C₄H₈MgN₂O₈S (P1̄) by r²SCAN+rVV10 => density-of-states mass of conduction electrons 15 m_e, N_c at 300 K 1.5e+21 per cm³, ΔE to next CB 0.10 eV, hole mass 11 m_e, density of states effective mass of holes 11 m_e, N_v at 300 K 9.4e+20 per cm³
NaLi₂VSe₄ (I4̄2m) by r²SCAN+rVV10 => density-of-states mass of conduction electrons 2.3 m_e, N_c at 300 K 9e+19 per cm³, ΔE to next CB 0.00 eV, hole mass 1.4 m_e, density of states effective mass of holes 2.1 m_e, N_v at 300 K 7.9e+19 per cm³
Li₈FeO₆ (P1̄) by r²SCAN+U => density-of-states mass of conduction electrons 5.6 m_e, N_c at 300 K 3.3e+20 per cm³, energy of the next same-spin conduction band above the lowest conduction band 1.35 eV, hole mass 19 m_e, density of states effective mass of holes 16 m_e, N_v at 300 K 1.7e+21 per cm³
RbMgGaF₆ (Imma) by r2SCAN => density-of-states mass of conduction electrons 0.55 m_e, N_c at 300 K 1e+19 per cm³, ΔE to next CB 3.07 eV, hole mass 7.9 m_e, density of states effective mass of holes 12 m_e, N_v at 300 K 1e+21 per cm³
C₈H₁₂F₆N₄O₆S₂Zn (P1̄) by r²SCAN+rVV10 => density-of-states mass of conduction electrons 11 m_e, N_c at 300 K 9.3e+20 per cm³, ΔE to next CB 0.09 eV, hole mass 23 m_e, density of states effective mass of holes 11 m_e, N_v at 300 K 9.1e+20 per cm³
Ba₂CaGa₂O₆ (I4/mmm) by r2SCAN => density-of-states mass of conduction electrons 0.42 m_e, N_c at 300 K 6.9e+18 per cm³, ΔE to next CB 1.60 eV, hole mass 1.2 m_e, density of states effective mass of holes 2.2 m_e, N_v at 300 K 8.3e+19 per cm³
RbAs4F13 (I-4) by r2SCAN => density-of-states mass of conduction electrons 4.7 m_e, N_c at 300 K 2.5e+20 per cm³, ΔE to next CB 0.34 eV, hole mass 9.7 m_e, density of states effective mass of holes 9.4 m_e, N_v at 300 K 7.3e+20 per cm³
K₂Nd₂US₆ (C2/m) by r²SCAN+rVV10 => density-of-states mass of conduction electrons 4.4 m_e, N_c at 300 K 2.3e+20 per cm³, energy of the next same-spin conduction band above the lowest conduction band 0.24 eV, hole mass 19 m_e, density of states effective mass of holes 10 m_e, N_v at 300 K 8.3e+20 per cm³
La₁₃Gd₃O₂₄ (P1) by r2SCAN => density-of-states mass of conduction electrons 0.68 m_e, N_c at 300 K 1.4e+19 per cm³, energy of the next same-spin conduction band above the lowest conduction band 0.31 eV, energy of the opposite-spin conduction band minimum above the CBM 0.00 eV, hole mass 8.6 m_e, density of states effective mass of holes 6.2 m_e
KGd(SO4)2 (P-1) by r2SCAN => density-of-states mass of conduction electrons 46 m_e, N_c at 300 K 7.8e+21 per cm³, energy of the next same-spin conduction band above the lowest conduction band 0.00 eV, energy of the opposite-spin conduction band minimum above the CBM 1.61 eV, hole mass 8.1 m_e, density of states effective mass of holes 9.3 m_e
KFeAsF₆ (C2) by r²SCAN+U => density-of-states mass of conduction electrons 1.9 m_e, N_c at 300 K 6.3e+19 per cm³, energy of the next same-spin conduction band above the lowest conduction band 0.32 eV, energy of the opposite-spin conduction band minimum above the CBM 0.03 eV, density of states effective mass of holes 30 m_e, N_v at 300 K 4.2e+21 per cm³
C₆H₁₂O (Pc) by r²SCAN+rVV10 => density-of-states mass of conduction electrons 3.4 m_e, N_c at 300 K 1.6e+20 per cm³, ΔE to next CB 0.04 eV, hole mass 12 m_e, density of states effective mass of holes 9.7 m_e, N_v at 300 K 7.6e+20 per cm³
FrDyCdSe₃ (Cmcm) by r²SCAN+rVV10 => density-of-states mass of conduction electrons 0.26 m_e, N_c at 300 K 3.3e+18 per cm³, ΔE to next CB 0.24 eV, hole mass 0.80 m_e, density of states effective mass of holes 1.2 m_e, N_v at 300 K 3.5e+19 per cm³
BaMn(BO₃)₂ (R3̄) by r²SCAN+U => density-of-states mass of conduction electrons 8.5 m_e, N_c at 300 K 6.2e+20 per cm³, energy of the next same-spin conduction band above the lowest conduction band 0.34 eV, hole mass 4.6 m_e, density of states effective mass of holes 5.5 m_e, N_v at 300 K 3.2e+20 per cm³
RaPa₂N₄ (Fd3̄m) by r2SCAN => density-of-states mass of conduction electrons 2.5 m_e, N_c at 300 K 1e+20 per cm³, ΔE to next CB 0.00 eV, hole mass 1.4 m_e, density of states effective mass of holes 2.8 m_e, N_v at 300 K 1.2e+20 per cm³
BaMnFeF₇ (Cc) by r²SCAN+U => density-of-states mass of conduction electrons 33 m_e, N_c at 300 K 4.8e+21 per cm³, energy of the next same-spin conduction band above the lowest conduction band 0.00 eV, density of states effective mass of holes 24 m_e, N_v at 300 K 3e+21 per cm³, separation of the two highest valence bands in the VBM spin channel 0.00 eV